{"compound": "silicon", "space_group": "Fd-3m", "system": "Mg substituting for Si at the 90° Shockley partial, Burgers vector 1/6⟨112⟩, line along ⟨110⟩, glide plane (111), core structure: glide set, with the single-period reconstruction, one defect per 15.4 Å of line", "method": "HSE06 on r2SCAN geometries", "remark": "the same calculation in r2SCAN missed its lab check", "Eb to the dislocation (Eb > 0 attractive), EF at midgap, q_core = 0, q_bulk = -1 [eV]": 1.56, "segregation energy to the dislocation for charge state 0, sign chosen so that positive means attraction [eV]": 1.69, "segregation energy to the dislocation for charge state -1, sign chosen so that positive means attraction [eV]": 1.26, "segregation energy to the dislocation for charge state -2, sign chosen so that positive means attraction [eV]": 1.23}